Al1 In2 O6 Sc1 in R3; DFT-r2SCAN (remark: doubtful: it includes the strain energy of another functional's geometry); enthalpy of mixing ΔH_mix from the R3 end members ScIn3O6 and ScAl3O6: 33.91 meV per atom
Al2 In1 O6 Sc1 in R3; DFT-HSE06 (remark: doubtful: it includes the strain energy of another functional's geometry); enthalpy of mixing ΔH_mix from the R3 end members ScIn3O6 and ScAl3O6: 14.96 meV per atom